Simulation summary

[r2SCAN+rVV10] Zr3Ru4Bi (P4/mmm): G = 78 GPa, Young's modulus = 204 GPa
[r2SCAN] NiRhTaTe2 (Pnma, orthorhombic): D_calc = 9.30 g cm⁻³, decomposition energy (negative if stable) = 55 meV per atom, cohesive energy of the solid = 4.94 eV atom⁻¹, total DOS at the Fermi energy = 0.65 per eV per atom
[HSE06] Al4Sb2Te3 (Imm2, orthorhombic): calculated band gap = 1.57 eV
[r2SCAN+rVV10] CaAs2 (P21/m, monoclinic): calculated band gap = 0.00 eV
[r2SCAN] PbCu12Be5Ge6Se24 (C2, monoclinic): volume per atom = 21.0 Å³ per atom
[r2SCAN] PdAuIn2 (Fm-3m, cubic): formation enthalpy = -0.32 eV atom⁻¹
[r2SCAN] Nb4SiS4 (I4/mcm): net spin moment = 0.00 μ_B/atom
[r2SCAN] BaAu2SnS4 (C2221): volume per atom = 26.1 Å³ per atom